First-principles data

Crystal & Space group & System & Functional & Remark & Result \\
\hline
BaAu$_6$Si$_8$ & R$\bar{3}$ & point defect Ge$_{Si}$ (6-fold site), on 1 of 16 sublattice sites & rev-vdW-DF2 & doubtful: it includes the strain energy of another functional's geometry & substitutional energy 0.23 eV \\
PdGaAl (100) surface & I4mm & 10.0 Å thin film & DFT-PBEsol & - & WF 4.49 eV \\
Ba$_4$AgZn & P4/mmm & - & DFT (LDA) & - & density of states within about 0.4 eV of the Fermi energy 0.950 states/eV per atom \\
Li4OBr2 & I4/mmm & - & DFT-HSE06 & - & a 3.900 Å; lattice constant c 13.83 Å \\